First-principles data

| formula | case | method | remark | result |
|---|---|---|---|---|
| hydroxylated m-HfO₂(1̄11) with 2.3 terminal OH, 2.3 bridging OH and 2.3 adsorbed H₂O per nm² | band of the scissor of OH2 bonded to Hf (3 modes per cell), 1.3 nm² cell | GGA-PBEsol | not checked against measurements | IR intensity per cell with the field normal to the surface 13 km/mol |
| amorphous SiO2 with 4.1 OH per nm² | band of the C-C stretch of CH bonded to two C and Hf (the higher in wavenumber of 2 such; 2 modes per cell) at the reacting site before the step O-H* + O-Hf(C5H5)(NMe2)2* → (O)2Hf(C5H5)(NMe2)* + HNMe2 (earlier: HfCp(NMe2)3 binds at O-H and loses NMe2 as HNMe2), 1.5 nm² cell | GGA-PBEsol | not checked against measurements; one small patch, and a learned potential made the glass; rough, from few k-points | IR intensity per cell summed over both in-plane directions 0.2 km/mol |
| Si(100)-(2×1) with 0.5 ML OH and 0.5 ML H (one of each on every dimer, OH all on one side of the row) | band of the Si-O stretch of OH bonded to Si (2 modes per cell) at the reacting site before the step O-H* + Hf(NEtMe)4 → O-Hf(NEtMe)3* + HNEtMe, 1.2 nm² cell | GGA-PBEsol | not checked against measurements | IR intensity per cell with the field normal to the surface 130 km/mol |
| Ru(0001) (clean) | band of the symmetric C-H stretch of CH3 bonded to Si (one mode per cell) at the reacting site before the step Cl* + SiMe3* → SiMe3Cl (earlier: SiMe3Cl dissociates at its bond to Cl), 1.0 nm² cell | r2SCAN+rVV10 | not checked against measurements | IR intensity per cell with the field normal to the surface 6.1 km/mol |